With rev-vdW-DF2, we obtain for *AlH₂I → *AlHI + *H on the Al/Sc-terminated Al₃Sc(111) facet a TS Al···H distance (bond cleavage) of 2.06 Å, an absolute value of the transition-state imaginary frequency, frozen slab of 13 1/cm, a q_Bader(ads) at the TS of -1.05 e and a ZPE correction to the forward barrier of 0.00 eV.